DFT results

r²SCAN+rVV10 gives NaCr4Ru(CO)20(C2HNF2)3(CN)F2 (P1) a V/N of 13.5 Å^3/atom.